Calculated properties

intermetallic Pd5Hg [C2/m] was studied in GGA-PBEsol, where its mean bond length between the Hg site and its 12 nearest neighbours equals 2.791 angstrom.
Within r²SCAN, AuHg5 [P21/m] is found to have a mean bond length between the Hg site and its 12 nearest neighbours of 3.349 angstrom.